Simulation summary

Calculations on Co3NiSi8 in C2/m (-1% biaxial strain in the (001) plane) with SevenNet-0 (machine-learned potential) yield a volume of 12.9 Å³/atom.
With DFT-PBEsol, we obtain for CaH12O6Br2 in P321 (remark: doubtful) a hole mass (harmonic mean over directions) of 1.310 m_e.